When the Ce_La defect in hexagonal lanthanum sesquioxide is calculated with r2SCAN (remark: may be far off, from a poor partition), the Bader charge of the Ce atom in charge state +1 is 2.35 e and the Bader charge of the Ce atom in charge state 0 is 2.07 e.